At the r2SCAN level, the (112) surface of VFe₆Ge [No. 123] (slab: large) shows an adsorption energy of COOH by r2SCAN of -2.10 eV, an adsorption energy of HCOO by r2SCAN of -2.44 eV and an adsorption energy of COOH less that of HCOO by r2SCAN of 0.342 eV.